Simulation summary

Compound	Symmetry	Case	Method	Remark	Result
(01-12) InF3 surface	-	ligand transfer F* + SiCl4 → Cl* + SiFCl3, which hands Cl to a top In atom (originally bonded to 6 F; already with 2 Cl in place of as many F), 1.17 nm² cell	r2SCAN+rVV10	this method missed its lab check on barriers; a higher saddle may lie on the way; the saddle covers only a later part of the step	forward activation barrier starting from the adsorbed reactant 1.35 eV; transition-state energy relative to the separated reactants 0.87 eV; effective activation energy E_a,eff (largest uphill climb from any state to a later one, desorption included) 1.35 eV
amorphous InGaZnO_x (In/Ga/Zn molar ratio 1/3/6)	-	H atom (neighbours Zn at 1.56 Å (which has 3 O), Zn at 1.75 Å (2 O); nearest O at 2.81 and 2.85 Å) at an O vacancy holding one H (charge 0; as H on metal; the missing O was bonded to 1 Ga and 3 Zn; nearest metals Zn at 1.5 Å, Zn at 1.9 Å, Zn at 2.3 Å, Ga at 2.5 Å and In at 3.6 Å)	LAK on r2SCAN geometries	a learned potential made the glass; it may ionize in a larger cell; this form is never the stable one in HSE06	spin-up minus spin-down s-electron count in the atomic PAW sphere 0.014 electrons
ordered Hf0.5Zr0.5O2	Pc	N_i center, net spin 0 μB at charge +3 and 1 μB at charge +2, in a metastable form at charge +3	HSE06 hybrid DFT	-	mass-weighted atomic displacement between the relaxed +3 and +2 charge states 2.87 amu^½ Å; largest atom displacement on changing charge state, +3/+2 0.34 Å
amorphous InGaZnO_x (In/Ga/Zn molar ratio 4/1/1)	-	O atom (neighbours Ga at 1.94 Å (which has 3 O), In at 2.05 Å (4 O), In at 2.30 Å (6 O), In at 2.33 Å (6 O); 3.17 Å from the defect) at an O vacancy holding one H (charge -1; as H on metal; the missing O was bonded to 2 In, 1 Ga and 1 Zn; nearest metals In at 1.7 Å, Ga at 1.8 Å, Zn at 2.3 Å, In at 2.5 Å and Zn at 3.8 Å)	HSE06 on r2SCAN geometries	such values missed their lab check; a learned potential made the glass; metals trap two of the electrons, and in HSE06 such forms are almost never as stable as charge +1	nuclear quadrupole coupling constant C_Q of ¹⁷O -5.17 MHz; EFG asymmetry parameter η 0.41